DFT results

At the HSE06 hybrid DFT level, a (11-20) slab of I1 Na1 Ni1 O6 (space group P312, #149) (7.4 Å film) shows an electron affinity of 5.9 eV.

At the GAM level, a (001) slab of monoclinic cobalt metagermanate (9.9 Å film) shows a largest spin moment on one atom of 2.616 μB.

According to r2SCAN meta-GGA, Ti substituting for Co in B20 CoSi (space group P213) (1 in 16) has a substitution energy of 1.6 eV.

At the r2SCAN+SOC level, a sheet of ZrCl (space group P-3m1) (2 layers) shows a work function of 4.5 eV.

According to r2SCAN meta-GGA, a slab cut parallel to the (110) plane of In2 Ir1 (about 9 Å thick, with Sn for the outermost In) has a work function of 4.5 eV.

According to DFT-LDA, a (100) slab of Cu5 Ni2 Pt1 (space group I4/mmm, #139) (5.4 Å film) (remark: doubtful: it includes the strain energy of another functional's geometry) has a surface energy of 2.6 J/m².

According to PET-OMat-S (machine-learned potential), Mn1 Ni5 Zn6 (space group Immm, #71) has a lowest optical phonon at the zone centre (negative if imaginary) of 101.9 cm⁻¹.

At the PET-OMAD-S (machine-learned potential) level, a neutral Ta vacancy (8-fold site) in Ta3W4 (space group I4/mmm) (35-atom cell, Ta-rich) shows a formation energy of 4.4 eV.

According to r2SCAN meta-GGA, F5 Rb2 V1 (space group Immm, #71) has a magnetic moment of 0.2 μB per atom.

According to GGA-PBEsol, Hf2WPb (space group P4/mmm) has a volume of 20 Å³ per atom.

At the HSE06 hybrid DFT level, Al1 Ca1 Pd1 Si2 (space group I-4m2, #119) shows a density of states within about 0.4 eV of the Fermi level of 0.174 states/eV per atom.

According to HSE06 hybrid DFT, Ta2Ti3WRu6 (space group Immm) has a theoretical band gap of 0.0 eV.

At the r2SCAN meta-GGA level, a v_S^0 center (site 3 of 5) in a sheet of Pt3 S5 Te1 (27-atom cell) shows a theoretical widest gap near the Fermi level of 0.605 eV and a theoretical gap between filled and empty levels of 0.605 eV.

At the MACE-MPA-0 (machine-learned potential) level, Co16 Fe3 Ru1 Zr4 (space group P-43m, #215) shows a volume of 13 Å³ per atom.

According to HSE06 hybrid DFT, MgHfAl2 (space group P4/mmm) has a density of states within about 0.4 eV of the Fermi level of 0.273 states/eV per atom.

According to r2SCAN meta-GGA, a v_Ti^0 center (site 1 of 4) in Cu2 Ru3 Ta1 Ti4 (space group Cm, #8) (30-atom cell) has a density of states within about 0.4 eV of the Fermi level of 0.666 states/eV per atom.

At the optB86b-vdW+U level, Nb2 O3 S5 Ti1 V1 (space group Cm, #8) shows a density of states within about 0.4 eV of the Fermi level of 0.184 states/eV per atom, a spin polarisation near the Fermi level of 13.44 % and a largest spin moment on one atom of 1.855 μB.

At the MACE-MPA-0 (machine-learned potential) level, Al1 O3 Si1 (space group P-31m, #162) shows a shear modulus (Hill average) of 65.53 GPa, a Young's modulus (Hill average) of 168.6 GPa, an elastic constant C11 of 330.8 GPa, an elastic constant C12 of 106.0 GPa, an elastic constant C13 of 47.33 GPa and an elastic constant C33 of 186.0 GPa.

At the GGA-PBEsol level, a neutral Y-on-Ga antisite in Y2Ir3Ga (space group R-3m) (48-atom cell, from the pure elements) shows a formation energy of 1.7 eV.

According to GAM, ordered CuAlSe1.5Te0.5 (space group C2, #5) (remark: doubtful: it includes the strain energy of another functional's geometry) has a formation energy of -0.1 eV per atom.

According to SCAN+rVV10, a Pt_Cu center in Cs1 Cu3 O2 (space group P-3m1, #164) (5.56% Pt) has a largest spin moment on one atom of 0.290 μB.

At the HSE06 hybrid DFT level, a (100) slab of Ca1 Cl2 Cs2 I2 (space group I4/mmm, #139) (13.5 Å film) shows a surface energy of 0.2 J/m².

According to PET-OMat-S (machine-learned potential), B2 La1 N1 Rh2 (space group I4/mmm, #139) has a formation energy of -1.0 eV per atom.

According to HSE06 hybrid DFT, a (101) slab of As2 Eu1 Ru2 (space group I4/mmm, #139) (11.6 Å film) (remark: doubtful: it includes the strain energy of another functional's geometry) has a surface energy of 1.5 J/m².

According to r2SCAN+rVV10, a Cr_V center in C3 Nb2 V2 (space group C2/m, #12) (10% Cr) has a density of states within about 0.4 eV of the Fermi level of 0.481 states/eV per atom.

According to PET-OMAD-S (machine-learned potential), Cs2CaSe2 (space group Ibam) has a volume of 41 Å³ per atom.

According to HSE06 hybrid DFT, a (010) slab of ordered TlCl0.6Br0.4 (space group C2/m, #12) (8.8 Å film) has a mean distance to the nearest neighbour of 3.016 Å, a distance between the film's outermost nuclei of 7.212 Å and a shortest distance between two atoms of 2.895 Å.

According to TM, a Pb_Al center (site 3 of 4) in Al4 Co2 Ni3 Ti1 (space group P4mm, #99) (1 in 16) has a density of states within about 0.4 eV of the Fermi level of 0.681 states/eV per atom.

According to BEEF-vdW, Ba3 O9 Ru2 Zr1 (space group P6_3/mmc, #194) (remark: doubtful: it includes the strain energy of another functional's geometry) has a formation energy of -2.4 eV per atom.

At the HSEsol level, a (11-20) slab of C1 Ti2 V1 (space group P6_3/mmc, #194) (4.4 Å film) (remark: doubtful: it includes the strain energy of another functional's geometry) shows a surface energy of 2.4 J/m².

At the r2SCAN meta-GGA level, a (010) slab of laurionite-type BaHOCl (11.9 Å film) shows an ionization energy of 5.8 eV.

According to GGA-PBEsol, a v_Mg^0 center (site 1 of 2) in ordered Mg0.5Cd0.25Zn0.25O (space group P4/mmm, #123) (32-atom cell) (remark: doubtful: the moment doesn't fit the electron count, so bands are partly filled on this k-mesh) has a theoretical widest gap near the Fermi level of 1.040 eV and a theoretical gap between filled and empty levels of 0.000 eV.